First-principles data

Compound, Case, Method, Remark, Thermodynamic charge transition level ε(+2/0) relative to the valence band maximum of monolayer WSe₂ [eV], Transition level below conduction band of monolayer WSe2 (+2/0) [eV], "Trap energy ET − EV for the +2/0 transition, with respect to the a-HfO₂ valence band [eV]", "Ec − E(+2/0), amorphous HfO₂ [eV]"
"O vacancy near the interface between amorphous HfO₂ and monolayer WSe₂, HfO₂ on top", "a-HfO₂ side, 3.5 Å from interface 2, site with 4 Hf nearest neighbors", HSE06+D3(BJ), one site in one model; one charge is only metastable; a lower structure may be missing; this method missed its lab check, 2.02, -0.28, 4.32, 1.23